When NbFeCo (Imma) is calculated with DFT-r2SCAN (remark: metallic, and in good metals electrons carry most of the heat), the bulk over shear modulus is 2.08, the longitudinal sound speed is 5.91 km/s, the transverse sound speed is 3.20 km/s, the mean sound speed is 3.57 km/s, the Debye temperature is 447 K and the minimum lattice thermal conductivity is 1.2 W/(m K). When Pd2AuBi4 (R-3m) is calculated with r²SCAN+rVV10 (remark: metallic, and in good metals electrons carry most of the heat), the bulk over shear modulus is 4.93, the longitudinal sound speed is 3.09 km/s, the transverse sound speed is 1.23 km/s, the mean sound speed is 1.40 km/s, the Debye temperature is 143 K and the minimum lattice thermal conductivity is 0.36 W/(m K).